r2SCAN with semicore states gives a Zn atom (bonded to 4 O at 1.97 to 2.06 Å) in amorphous In-Zn-O with In:Zn = 1:5 (pristine, quenched model 5) (remark: such values missed their lab check; a learned potential made the glass) a QCC C_Q for Zn-67 of -9.0 MHz. r2SCAN with semicore states gives a Zn atom (bonded to 4 O at 1.90 to 2.11 Å) in amorphous In-Zn oxide (In:Zn = 1:2) (defect-free, quenched sample 7) (remark: such values missed their lab check; a learned potential made the glass) a QCC C_Q for Zn-67 of 28.0 MHz. r²SCAN gives a Zn atom (bonded to 4 O; 2.87 Å from the defect) at an O vacancy with one H 3.9 Å away (charge -1; as H on metal; the missing O was bonded to 1 In and 3 Zn; the metals nearest to the vacant site are Zn at 1.5 Å, Zn at 1.7 Å, Zn at 1.8 Å, Zn at 2.6 Å and Zn at 2.9 Å) in amorphous In-Zn-O with In:Zn = 1:3 (remark: such values missed their lab check; a learned potential made the glass; metals trap two of the electrons, and in HSE06 such forms are almost never as stable as charge +1) a QCC C_Q for Zn-67 of -20.7 MHz and an electric field gradient asymmetry parameter of 0.88. HSE06 on r2SCAN geometries gives a Zn atom (bonded to 4 O; 3.69 Å from the defect) at an O vacancy (charge +2; the missing O was bonded to 4 Zn; nearest metals Zn at 2.1 Å, Zn at 2.6 Å, Zn at 2.7 Å, Zn at 2.8 Å and Zn at 3.4 Å) in amorphous Ga-Zn-O with Ga:Zn = 1:5 (remark: such values missed their lab check; a learned potential made the glass) a QCC C_Q for Zn-67 of -19.6 MHz. LAK on r2SCAN geometries gives a Zn atom (bonded to 4 O at 1.90 to 2.04 Å) in amorphous Ga-Zn-O with Ga:Zn = 1:2 (pristine, quenched model 4) (remark: such values missed their lab check; a learned potential made the glass; the sign means little, as η is near 1) a QCC C_Q for Zn-67 of 24.5 MHz. LAK on r2SCAN geometries predicts that a Zn atom (bonded to 4 O; to 5 O without the defect; 2.69 Å from the defect) at interstitial H (charge -1; as a hydroxyl; nearest metals Ga at 2.5 Å, Zn at 2.7 Å, Ga at 2.8 Å, Zn at 2.9 Å and In at 2.9 Å) in amorphous In-Ga-Zn-O (In:Ga:Zn = 1:3:6) (remark: such values missed their lab check; a learned potential made the glass; metals trap two of the electrons, and in HSE06 such forms are almost never as stable as charge +1; includes a lasting rearrangement of the glass) has a QCC C_Q for Zn-67 of -26.6 MHz. HSE06 on r2SCAN geometries gives a Zn atom (bonded to 4 O; 3.61 Å from the defect) at an O vacancy (charge 0; the missing O was bonded to 3 Ga; nearest metals Ga at 1.5 Å, Ga at 1.9 Å, Ga at 2.1 Å, Zn at 3.2 Å and Zn at 3.6 Å) in amorphous Ga-Zn-O with Ga:Zn = 1:1 (remark: such values missed their lab check; a learned potential made the glass; includes a lasting rearrangement of the glass; the sign means little, as η is near 1) a QCC C_Q for Zn-67 of -10.0 MHz.